Simulation summary

Task: estimate the DFT (r2SCAN) result for MoNiPt2 in I4/mmm.
Answer: nearest neighbours (Mo–Ni) 2.69 Å and nearest neighbours (Pt–Pt) 2.69 Å

Q: What does DFT (r2SCAN) give for La2Pd3GaSi4 in P-4m2?
A: The states at the Fermi level per eV per atom of its element (La 5d) is 0.49, the states at the Fermi level per eV per atom of its element (La 4f) is 0.082, the states at the Fermi level per eV per atom of its element (Pd 4d) is 0.17, the states at the Fermi level per eV per atom of its element (Ga 4s) is 0.061, the states at the Fermi level per eV per atom of its element (Ga 4p) is 0.13 and the states at the Fermi level per eV per atom of its element (Si 3p) is 0.27.

Q: What does hybrid DFT (HSE06) give for PS5Cl in P1?
A: The calculated least direct gap is 3.49 eV and the calculated band gap with spin-orbit coupling is 3.31 eV.

Q: What does DFT (r2SCAN) give for ScAu6Si2 in P4/mmm?
A: The calculated band gap with spin-orbit coupling is 0.00 eV.

Task: estimate the DFT (r2SCAN) result for PtSn2 in Pnnm.
Answer: states at the Fermi level per eV per atom of its element (Pt 5d) 0.18, states at the Fermi level per eV per atom of its element (Sn 5s) 0.066 and states at the Fermi level per eV per atom of its element (Sn 5p) 0.53

Task: estimate the DFT (r2SCAN) result for SrCa2CdF8 in Pmmm.
Answer: mean Bader basin volume (Sr) 15.6 Å³, mean Bader basin volume (Ca) 11.5 Å³, mean Bader basin volume (Cd) 13.9 Å³ and mean Bader basin volume (F) 14.4 Å³

Task: estimate the DFT (r2SCAN) result for CrCmPoO6 in P-31c.
Answer: hole mass (in the ab plane) 2.1 m_e and hole mass (along c) 2.2 m_e

Q: What does r2SCAN+rVV10 shifted to the HSE06 gap give for SbI3Br2Cl6 in P-1?
A: The refractive index at 589 nm (at 32° from b) is 1.87, the refractive index at 589 nm (at 21° from c) is 2.59 and the refractive index at 589 nm (at 30° from a) is 2.74.

Task: estimate the DFT (r2SCAN) result for La2Au4SnSb in P-3m1.
Answer: permittivity at 633 nm (ε1) -4.4 and permittivity at 633 nm (ε2) 18

Q: What does DFT (r2SCAN) give for Bi2ZnF8 in C2/m?
A: The formation energy is -2.58 eV per atom.

Task: estimate the DFT (r2SCAN) result for Sc4Ni3Cu in P4/mmm.
Answer: bulk modulus 111 GPa

Task: estimate the r2SCAN+U+rVV10 shifted to the HSE06 gap result for MgCo2Cl6 in C2/m.
Answer: refractive index at long wavelengths 1.75, electronic permittivity 3.05, refractive index at 589 nm 1.77, birefringence at long wavelengths 0.017, birefringence at 589 nm 0.020 and Abbe number 36

Task: estimate the r2SCAN+rVV10 shifted to the HSE06 gap result for C10H2Cl4F3NO2 in P-1.
Answer: onset of direct absorption at 1 per μm 3.63 eV, calculated onset above band gap 0.02 eV, onset of direct absorption at 10 per μm 3.68 eV, direct absorption at 589 nm 0.00 per μm and efficiency of an ideal solar cell 0.5 μm thick by direct absorption 0.8 %

Q: What does DFT (r2SCAN) give for CaLa3N4 in Pm-3m?
A: The formation energy is -1.29 eV per atom.

Q: What does DFT (r2SCAN) give for LaIrIn4Ga in P4/mmm?
A: The states at the Fermi level per eV per atom of its element (La 5d) is 0.36, the states at the Fermi level per eV per atom of its element (La 4f) is 0.14, the states at the Fermi level per eV per atom of its element (Ir 5d) is 0.33, the states at the Fermi level per eV per atom of its element (In 5s) is 0.059, the states at the Fermi level per eV per atom of its element (In 5p) is 0.21 and the states at the Fermi level per eV per atom of its element (Ga 4s) is 0.046.

Q: What does DFT (r2SCAN) give for SmNbO4 in C2/c?
A: The mean electron effective mass is 1.60 electron masses.